formula	symmetry	system	functional	remark	vacuum work function [eV]
tetragonal Y4SiSe3	I4/mmm	(100) facet, thickness t = 5.7 Å	r²SCAN+SOC	-	2.99
MgTaIrZn	F-43m	(110) surface, 4.4 Å film	GAM	doubtful	3.83
TiTaNbIr	F-43m	(110) surface, 13.4 Å film	r²SCAN+SOC	-	4.43
In2Po5	-	Sn substituting for In in a sheet, 1 in 10	BEEF-vdW	-	4.33
V9Mo2	C2/m	(110) surface, 11.9 Å film	GGA-PBEsol	-	4.16
La6NiSn2	Fm-3m	(111) surface, 5.9 Å film	r²SCAN+rVV10	-	2.87
TaFeRhZn	F-43m	(110) surface, 8.5 Å film	vdW-DF	-	4.45
monoclinic AgCuO2	P21/c	(001) facet, thickness t = 12.0 Å	r²SCAN	-	5.52
orthorhombic Co2Pt6Ni	Fmmm	(010) facet, thickness t = 5.6 Å	BEEF-vdW	-	5.58
PtTa2Se6	-	neutral Ta vacancy in a sheet, 27-atom cell	r²SCAN	doubtful	5.25
tetragonal MgCo2B2	I4/mmm	(100) facet, thickness t = 6.9 Å	LDA	-	4.70
Sr2Pt4Si3	I-4m2	(100) surface, 8.3 Å film	GGA-PBEsol	-	3.84
orthorhombic Sc3GeTe2	Fddd	(001) facet, thickness t = 18.0 Å	HSE	-	3.63
NbCo3	-	(0001)-oriented film, ~14 Å thick, outermost Co replaced by Rh	GGA-PBEsol	-	5.25
trigonal Ca2RuZn6	P-3m1	(0001) facet, thickness t = 11.6 Å	r²SCAN+SOC	-	3.81
WVS4	Cm	sheet, 1 layer	LDA	-	6.12
tetragonal FeCo3	I4/mmm	(100) facet, thickness t = 3.5 Å	r²SCAN	-	4.48
tetragonal YCu4As2	P42/mnm	(100) facet, thickness t = 7.3 Å	rMS-RPBEl	-	4.37
cubic YRuRhSn	F-43m	(110) facet, thickness t = 6.9 Å	GGA-PBEsol	-	3.84
rhombohedral LaCrAs2	R-3m	(11-20) facet, thickness t = 6.0 Å	HSEsol	-	3.70
monoclinic Ca3Ga2Ge4	C2/m	(010) facet, thickness t = 8.2 Å	HISS	doubtful: the cells may differ in a second way, such as a distortion that only some of them made, so their differences needn't come from the stated change	3.53
Ta4Mo	-	(001)-oriented film, ~8 Å thick ({100} of the parent cubic lattice), outermost Ta replaced by Nb	rVV10	-	4.29
tetragonal ScAgAs2	P4/nmm	(100) facet, thickness t = 9.6 Å	GGA-PBEsol	-	4.53
orthorhombic Nb8Fe	Fmmm	(001) facet, thickness t = 20.5 Å	GGA-PBEsol	-	4.64